DFT results

Within rev-vdW-DF2, a Ti atom occupying a Zr lattice site in Co<sub>7</sub>Zr<sub>4</sub>Ge<sub>6</sub> (Im-3m, cubic) (1/8 substitution) (remark: doubtful: it includes the strain energy of another functional's geometry) is found to have a substitutional energy of 0.56 eV. Within HSE06@PBE, a (100)-oriented surface of rutile HfO<sub>2</sub> (P4<sub>2</sub>/mnm, tetragonal) (slab thickness = 9.6 Å) is found to have a calculated lowest direct band-gap energy E<sub>dir</sub> of 6.174 eV. Experimentally, bulk HfO2 (phase not stated) has a smallest direct gap of 5.9 eV. Within DFT (LDA), a (11-20)-oriented surface of WC-type VN (slab thickness = 8.1 Å) is found to have a D(E) averaged from about 0.2 eV below to about 0.2 eV above E<sub>F</sub> of 0.604 states/eV per atom. As substituting for Se in SiSeS (Pban) (1 in 16) was studied in r2SCAN+D3(BJ), where its total magnetic moment per cell equals 1 μ_B and its maximum local spin moment equals 0.288 μ_B. Within PBEsol0, Se substituting for Cl in vacancy-ordered double perovskite Rb2PtCl6 (Fm-3m) (4.17% Se) is found to have a calculated energy of the lowest unoccupied state relative to the highest occupied state of 2.048 eV, a total magnetic moment per cell of 1 μ_B and a maximum local spin moment of 0.536 μ_B. vacancy-ordered double perovskite Cs2SnCl6 (Fm-3m) was studied in GW (G0W0 from PBEsol), where its calculated VBM–CBM gap equals 5.10 eV. When it is measured, the band gap is 3.9 eV (vacancy-ordered double perovskite). Within Tersoff (force field), Si<sub>5</sub>Ge<sub>3</sub> (P-43m, cubic) is found to have a shear modulus (VRH average) of 55.52 GPa, a modulus of elasticity (Hill average) of 137.9 GPa, a mixing enthalpy (reference states: Ge and Si, both in space group Fd-3m) of 7.872 meV/atom, a ν (Hill average) of 0.242, a theoretical Vickers hardness (H<sub>v</sub>, empirical model) of 8.384 GPa and a longitudinal acoustic velocity (polycrystalline average) of 6.778 km/s. Within MACE-MPA-0 (machine-learned potential), a (100)-oriented surface of CoCuYP<sub>2</sub> (I-4m2, tetragonal) (slab thickness = 5.8 Å) is found to have a surface energy γ of 1.40 J/m2.